| crystal | system | method | remark | result |
|---|---|---|---|---|
| fluorine incorporated in place of oxygen in an amorphous oxide of In, Ga and Zn in the atomic ratio 3:1:1 | on the site of a host O formerly bound to In (2.12 Å), In (2.24 Å), In (2.34 Å) and In (2.37 Å) | HSE06 (relaxed in HSE06) | a learned potential made the glass; not checked against measurements; one site in one model; the ion has left its site, so it's more like an interstitial near a neutral vacancy; a lower form of another sort isn't counted | (1+/1-) level's depth below the conduction band minimum -1.01 eV |
| substitutional F on the O site in amorphous In-Zn-O (In:Zn = 1:5) | on the site of a host O formerly bound to Zn (1.94 Å), Zn (1.94 Å), Zn (2.03 Å) and Zn (2.14 Å) | DD-PBE0 | a learned potential made the glass; not checked against measurements; one site in one model | (1+/1-) level's depth below the conduction band minimum -0.48 eV |
| N on O's site in amorphous In-Ga-Zn oxide (In:Ga:Zn = 1:4:1) | at an O site originally bonded to Ga at 1.83 Å, Ga at 1.87 Å, Ga at 1.97 Å | HSE06 (relaxed in HSE06) | a learned potential made the glass; not checked against measurements, and a related check on crystals missed; one site in one model | (1+/0) level's depth below the conduction band minimum 1.31 eV; (0/1-) level's depth below the conduction band minimum 1.38 eV; (1+/1-) level relative to the valence band maximum 1.67 eV; (1+/0) level relative to the valence band maximum 1.71 eV; (0/1-) level relative to the valence band maximum 1.63 eV |
| substitutional N on the O site in amorphous Ga-Zn-O (Ga:Zn = 1:5) | O site with d(O–Ga) = 1.84 Å and d(O–Zn) = 1.96, 2.06, 2.15 Å in the defect-free cell | HISS | a learned potential made the glass; not checked against measurements, and a related check on crystals missed; a single hole may be bound too weakly; one site in one model | (1+/0) level's depth below the conduction band minimum 2.12 eV; (0/1-) level's depth below the conduction band minimum 1.73 eV; (1+/0) level relative to the valence band maximum 1.29 eV; (0/1-) level relative to the valence band maximum 1.68 eV |
| substitutional N on the O site in amorphous In-Ga-O (In:Ga = 1:2) | O site, original bond lengths 1.78 Å (Ga), 2.05 Å (In), 2.12 Å (In) | DD-PBE0 | a learned potential made the glass; not checked against measurements, and a related check on crystals missed; one site in one model; includes a lasting rearrangement of the glass | (1+/1-) level's depth below the conduction band minimum 1.70 eV; (1+/1-) level relative to the valence band maximum 2.15 eV |
| substitutional F on the O site in amorphous In-Ga-O (In:Ga = 3:1) | O site with d(O–Ga) = 1.85 Å and d(O–In) = 2.17, 2.31, 2.32 Å in the defect-free cell | HSE06 (relaxed in HSE06) | a learned potential made the glass; not checked against measurements; one site in one model; includes a lasting rearrangement of the glass | (1+/1-) level's depth below the conduction band minimum -1.54 eV |
| nitrogen incorporated in place of oxygen in an amorphous oxide of In, Ga and Zn in the atomic ratio 1:3:2 | site: O, original first shell: 3 Ga at 1.86/1.87/2.19 Å + 1 In at 2.30 Å | HSE06 hybrid DFT | a learned potential made the glass; not checked against measurements, and a related check on crystals missed; a single hole may be bound too weakly; one site in one model; includes a lasting rearrangement of the glass | (1+/0) level's depth below the conduction band minimum 0.67 eV; (1+/0) level relative to the valence band maximum 2.10 eV |
| N-site Y substitutional in a freestanding hexagonal BN sheet | - | rev-vdW-DF2 | the electrons may not be bound; the same atoms are lower as another defect; the conduction band edge is a weakly bound state; such values missed their lab check | (0/1-) level's depth below the conduction band minimum 0.72 eV |